Simulation summary

Task: estimate the DFT (r2SCAN) result for Ta2Nb4C3As3 in C2/c.
Answer: theoretical band gap 0.00 eV

Q: What does hybrid DFT (HSE06) give for tetragonal NaBiWTeO8 in I-4?
A: The theoretical band gap is 4.37 eV.

Q: What does hybrid DFT (HSE06) give for tetragonal CoMnGaO4 in P4_122?
A: The theoretical band gap is 3.28 eV.

Task: estimate the DFT (r2SCAN) result for La8Pd5Au in I-4.
Answer: theoretical band gap 0.00 eV

Task: estimate the hybrid DFT (HSE06) result for CoMn2Fe3(PO4)6 in P1.
Answer: theoretical band gap 2.26 eV

Task: estimate the hybrid DFT (HSE06) result for triclinic BeFe2Br8 in P1.
Answer: theoretical band gap 2.77 eV

Task: estimate the DFT (r2SCAN) result for orthorhombic ScCoIn in Cmcm.
Answer: theoretical band gap 0.00 eV

Q: What does hybrid DFT (HSE06) give for triclinic Zr(NH3)F4 in P-1?
A: The theoretical band gap is 6.81 eV.

Q: What does DFT (r2SCAN) give for kolbeckite (ScPO4·2H2O)?
A: The theoretical band gap is 5.60 eV.

Q: What does hybrid DFT (HSE06) give for trigonal LiTlMnBr6 in P312?
A: The theoretical band gap is 1.05 eV.

Q: What does GW (G0W0 from r2SCAN) give for gamma-calcium orthosilicate in Pnma?
A: The theoretical band gap is 7.23 eV.

Q: What does r2SCAN+U give for Ca2Ni2O5 in Pbam?
A: The theoretical band gap is 0.00 eV.

Task: estimate the hybrid DFT (HSE06) result for triclinic RbSe3S in P-1.
Answer: theoretical band gap 0.48 eV

Task: estimate the hybrid DFT (HSE06) result for triclinic SrAg2SnSeS3 in P1.
Answer: theoretical band gap 0.95 eV

Task: estimate the DFT (r2SCAN) result for cubic MgPtAgIn in F-43m.
Answer: theoretical band gap 0.00 eV

Task: estimate the hybrid DFT (HSE06) result for In3SbSe6 in P21/m.
Answer: theoretical band gap 1.13 eV

Task: estimate the hybrid DFT (HSE06) result for triclinic RbCuNb3Cl9 in P-1.
Answer: theoretical band gap 1.57 eV

Q: What does DFT (r2SCAN) give for orthorhombic ZrTa2C in Cmmm?
A: The theoretical band gap is 0.00 eV.

Q: What does hybrid DFT (HSE06) give for rhombohedral CaCu2Si in R-3m?
A: The theoretical band gap is 0.00 eV.

Q: What does hybrid DFT (HSE06) give for InPuVCl6 in P-31c?
A: The theoretical band gap is 2.65 eV.

Task: estimate the DFT (r2SCAN) result for Pd13S3 in Fd-3m.
Answer: theoretical band gap 0.00 eV

Q: What does hybrid DFT (HSE06) give for monoclinic La4BiSb2P in P2/m?
A: The theoretical band gap is 0.00 eV.

Q: What does hybrid DFT (HSE06) give for orthorhombic BaAuScTe3 in Pnma?
A: The theoretical band gap is 0.87 eV.

Task: estimate the hybrid DFT (HSE06) result for trigonal Ac3Cu2CoO9 in P-3m1.
Answer: theoretical band gap 0.45 eV